DFT results

Compound & Symmetry & Method & Result \\
\hline
orthorhombic La2FePdSi4 & Amm2, orthorhombic & r2SCAN meta-GGA & nearest neighbours (Fe–Si) 2.40 Å; nearest neighbours (Pd–Si) 2.41 Å; nearest neighbours (Si–Si) 2.42 Å; nearest neighbours (La–Si) 3.19 Å \\
triclinic C12H18O2 & P-1, triclinic & r²SCAN+rVV10 & volume 7.5 Å³/atom \\
Co2GeTa4Se12 & C2/m & HSE06 hybrid DFT & computed band gap 0.00 eV \\
tetragonal CuIn2PS2 & I-4m2, tetragonal & r2SCAN meta-GGA & electrons per atom (filled shells, Cu 3d) 9.8; band centre from the valence band top (filled shells, Cu 3d) -1.56 eV; electrons per atom (filled shells, In 5s) 1.0; band centre from the valence band top (filled shells, In 5s) -6.91 eV; electrons per atom (filled shells, In 5p) 1.6; electrons per atom (filled shells, P 3p) 3.9 \\
V2Ru3Zn & P4/mmm & r2SCAN meta-GGA & wavelength (dip in reflectance) 400 nm; reflectance (dip in reflectance) 62 % \\
tetragonal VCr4Ir5 & P4/mmm, tetragonal & r2SCAN meta-GGA & sizes of spin moments (with spin-orbit coupling, V) 0.22 μB; sizes of spin moments (with spin-orbit coupling, Cr) 2.62 μB \\
monoclinic NaCaSiO3(OH) & P21, monoclinic & r2SCAN meta-GGA & bulk modulus 88 GPa \\
monoclinic copper(II) aluminate & Cm, monoclinic & r2SCAN meta-GGA & magnetisation 0.18 T; spin polarisation at Fermi level -100 % \\
tetragonal LaPd2GeP & I4mm, tetragonal & r2SCAN meta-GGA & shear modulus 54.0 GPa; Young's modulus 141 GPa; Poisson ratio 0.31; density 8.16 g/cm³; hydrostatic bulk modulus 122 GPa; universal anisotropy index 0.23 \\
orthorhombic rubidium tetrafluoroaluminate & Pmmn, orthorhombic & r2SCAN meta-GGA & electrons per atom (filled shells, Rb 4p) 6.0; band centre from the valence band top (filled shells, Rb 4p) -6.69 eV; electrons per atom (filled shells, Al 3p) 0.5; band centre from the valence band top (filled shells, Al 3p) -3.46 eV; electrons per atom (filled shells, F 2p) 5.7; band centre from the valence band top (filled shells, F 2p) -1.66 eV \\
monoclinic ordered RuSb1.5As0.5 & Pm, monoclinic & r²SCAN + spin-orbit coupling & r2SCAN gap with the coupling 0.10 eV \\
trigonal Pb2Bi2S5 & P-3m1, trigonal & r²SCAN shifted to the HSE06 gap + spin-orbit coupling & computed onset above band gap 0.07 eV; onset of direct absorption at 10 per μm 1.42 eV; direct absorption at 589 nm 26 per μm; efficiency of an ideal solar cell 0.5 μm thick by direct absorption 22.4 % \\